Calculated properties

## free-standing (100) slab of antipolar orthorhombic (Pbca) HfO2 with 6 cation layers, indexed on a 10.0 × 5.2 × 5.0 Å cell, with 1 HCl taken up on each face per 26 Å² cell
one-shot HSE06 on r2SCAN+rVV10 orbitals and geometries results
remark: not checked against measurements; sensitive to the arrangement of H; the k-mesh can miss a band edge
mean IE of the two faces: 8.89 eV
mean of the top- and bottom-surface EAs: 3.15 eV
calculated band-gap energy (counting any surface states): 5.74 eV

## a free-standing (-111) film of 6 cation layers cut from monoclinic (P21/c) ZrO2, bare
one-shot HSE06 on r2SCAN+rVV10 orbitals and geometries results
remark: not checked against measurements; the k-mesh can miss a band edge
mean IE of the two faces: 7.59 eV
mean of the top- and bottom-surface EAs: 2.52 eV
calculated band-gap energy (counting any surface states): 5.08 eV

## free-standing (100) slab of antipolar orthorhombic (Pbca) Hf0.5Zr0.5O2 with 6 cation layers, indexed on a 10.0 × 5.2 × 5.1 Å cell, Hf and Zr in alternate planes, with 3 H2O taken up on each face per 27 Å² cell
r2SCAN+rVV10 results
remark: the same calculation in HSE06 missed its lab check; some molecules are loosely bound and turn easily; sensitive to the arrangement of H; the k-mesh can miss a band edge
IE from the bulk valence band edge (higher-E_vac face): 7.87 eV
IE from the bulk valence band edge (lower-E_vac face): 6.49 eV